Crystal	Space group	Case	Functional	Result
rubidium manganese oxide (RbMnO$_4$)	Pnma	Re at the Mn position ($\mathrm{Re_{Mn}}$), substitution level 1/4	HSE06	substitution energy -4.60 eV
Ba-Mg-Au-Zn compound BaMgAu$_2$Zn	-	(100) slab, approx. thickness 9 Å, Cd instead of the outermost Au	r²SCAN	work function 3.08 eV